ScF3(110) [Pm-3m]/Sb2Te2Se(0001) [R-3m] junction; r2SCAN+rVV10; work of separation 0.15 J m⁻²; closest atomic contact across the interface 3.03 Å; interface dipole (ID) 0.79 eV
Mn5Ge3(10-10) [P6_3/mcm]/La2SiO5(10-1) [P2_1/c] junction; r2SCAN+rVV10 (remark: this method failed a lab check: work of separation); work of separation 0.64 J m⁻²
Re(0001) bonded to HfSiO4(100); r2SCAN+rVV10 (remark: this method failed a lab check: a work of adhesion's change between two substrates); work of separation 1.12 J m⁻²; min(W_sep, 2γ_metal) 1.12 J m⁻²; Young contact angle θY 131 deg
MnAs(10-10) [P6_3/mmc]/MgSiAs2(100) [I-42d] junction; r2SCAN+rVV10 (remark: this method failed a lab check: work of separation); work of separation 1.15 J m⁻²
RuAl(110) bonded to CaWO4(001); r2SCAN+rVV10 (remark: this method failed its lab check); work of separation 0.86 J m⁻²; min(W_sep, 2γ_metal) 0.86 J m⁻²; Young contact angle θY 133 deg
Al(100) [Fm-3m]/Yb3Si5(10-10) [P-62m] junction; r2SCAN+rVV10; work of separation 1.71 J m⁻²; closest atomic contact across the interface 2.48 Å
Bi2Ir2O7(100) [Fd-3m]/NiSi3P4(100) [I-42m] junction; r2SCAN+rVV10 (remark: this method failed a lab check: work of separation); work of separation 1.91 J m⁻²
RuGe(100) [P2_13]/ScN(100) [Fm-3m] junction; r2SCAN+rVV10; work of separation 1.57 J m⁻²; closest atomic contact across the interface 1.99 Å; interface dipole (ID) 1.28 eV
AgCd2GaS4(100) [Pmn2_1]/LiI(100) [Fm-3m] junction; r2SCAN+rVV10; work of separation 0.26 J m⁻²; closest atomic contact across the interface 2.39 Å; interface dipole (ID) 0.89 eV
KMgF3(100) [Pm-3m]/MoS2(0001) [P6_3/mmc] junction; r2SCAN+rVV10; work of separation 0.36 J m⁻²; closest atomic contact across the interface 2.88 Å; interface dipole (ID) 0.29 eV
BN(0001) [P6_3/mmc]/CuAlS2(101) [I-42d] junction; r2SCAN+rVV10; work of separation 0.26 J m⁻²; closest atomic contact across the interface 3.13 Å; interface dipole (ID) -0.25 eV
PtSe2(0001) [P-3m1]/La3TaO7(110) [Cmcm] junction; r2SCAN+rVV10 (remark: this method failed a lab check: work of separation); work of separation 0.47 J m⁻²
AlP(110) [F-43m]/SrZnO2(101) [Pnma] junction; r2SCAN+rVV10; work of separation 0.96 J m⁻²; closest atomic contact across the interface 1.80 Å; interface dipole (ID) 1.82 eV
ZnO2H2(001) [P2_12_12_1]/Rb2PtCl6(100) [Fm-3m] junction; r2SCAN+rVV10; work of separation 0.32 J m⁻²; closest atomic contact across the interface 2.51 Å; interface dipole (ID) 1.88 eV
Fm-3m Co2FeAl(100) on Fm-3m Cu(100); r2SCAN+rVV10; work of separation 3.24 J m⁻²; closest atomic contact across the interface 2.32 Å; contact potential Vc -0.38 eV
MgV2O6(001) [C2/m]/SiGe(110) [F-43m] junction; r2SCAN+rVV10; work of separation 0.74 J m⁻²; closest atomic contact across the interface 1.72 Å; interface dipole (ID) -0.28 eV